Computed values

HSE06 gives cubic Cu4 Pd1 Sb1 (space group F-43m, cubic) a N(E) within ~0.2 eV of EF of 0.349 states/eV per atom.
MS2 predicts that hexagonal Au1 P1 Sr1 (space group P-6m2, hexagonal) has a N(E) within ~0.2 eV of EF of 0.259 states/eV per atom and an average electron speed at the Fermi level of 3.973 10⁵ m/s.
HSE12s predicts that orthorhombic Al2 Cu2 Ga1 Ni1 Ti3 (space group Amm2, orthorhombic) has a N(E) within ~0.2 eV of EF of 0.439 states/eV per atom.
HISS predicts that tetragonal Au1 Ca2 (space group I4/mmm, tetragonal) (remark: doubtful) has a N(E) within ~0.2 eV of EF of 0.591 states/eV per atom and an average electron speed at the Fermi level of 6.021 10⁵ m/s.
r2SCAN gives TiZrSnC (space group P63mc) a N(E) within ~0.2 eV of EF of 0.420 states/eV per atom.
LDA gives GeSi2C2Sn (space group P3m1) (+5.4% shear strain between [1-100] and [11-20]) a N(E) within ~0.2 eV of EF of 0.142 states/eV per atom.
r2SCAN predicts that CaLaPd (space group I4mm) has a N(E) within ~0.2 eV of EF of 1.001 states/eV per atom, an average electron speed at the Fermi level of 3.269 10⁵ m/s, a polarization-averaged intraband plasma energy of 3.613 eV, an intraband plasma energy for polarisation parallel to the basal plane of 3.702 eV, a Drude plasma energy ħω_p along the c axis of 3.429 eV and a product of resistivity and electron mean free path, averaged over directions of 16.76 10⁻¹⁶ Ω m².
r2SCAN gives tetragonal molybdenum monoboride (space group I4_1/amd, tetragonal) a N(E) within ~0.2 eV of EF of 0.320 states/eV per atom.
PBEsol predicts that tetragonal Tl1 Zr2 (space group I4/mmm, tetragonal) has a N(E) within ~0.2 eV of EF of 1.003 states/eV per atom, an average electron speed at the Fermi level of 3.317 10⁵ m/s, an elastic stiffness coefficient c11 of 115.8 GPa, an elastic stiffness coefficient c12 of 128.1 GPa, an elastic stiffness coefficient c13 of 89.14 GPa and an elastic stiffness coefficient c33 of 102.8 GPa.
BEEF-vdW predicts that tetragonal Cd1 Nb1 Ni2 (space group P4/mmm, tetragonal) has a N(E) within ~0.2 eV of EF of 0.775 states/eV per atom, an isotropic shear modulus μ (Hill approximation) of 41.29 GPa, a VRH Young's modulus of 111.9 GPa, an elastic stiffness coefficient c11 of 161.2 GPa, an elastic stiffness coefficient c12 of 102.6 GPa and an elastic stiffness coefficient c13 of 118.6 GPa.
HSE06 gives tetragonal ordered Fe3Sn0.5Ge0.5 (space group P4/mmm, tetragonal) a N(E) within ~0.2 eV of EF of 0.325 states/eV per atom, a spin polarization ratio near the Fermi energy of -33.84 % and a maximum local spin moment of 3.138 μ_B.
WC gives Zr6InSi (space group Pm-3) a N(E) within ~0.2 eV of EF of 1.336 states/eV per atom.
r2SCAN+rVV10 predicts that tetragonal Al1 Pd1 Si2 Y1 (space group I-4m2, tetragonal) has a N(E) within ~0.2 eV of EF of 0.294 states/eV per atom.
HSE06 gives tetragonal Co2 P2 Rb1 (space group I4/mmm, tetragonal) a N(E) within ~0.2 eV of EF of 0.202 states/eV per atom.
LDA+SOC predicts that cubic C1 Hf3 Ta1 (space group Pm-3m, cubic) has a N(E) within ~0.2 eV of EF of 0.915 states/eV per atom.
HSE06 gives tetragonal Al2 Pt1 Rh1 (space group I-4m2, tetragonal) (lattice fixed to that of PtNiAl2) a N(E) within ~0.2 eV of EF of 0.342 states/eV per atom and an average electron speed at the Fermi level of 7.067 10⁵ m/s.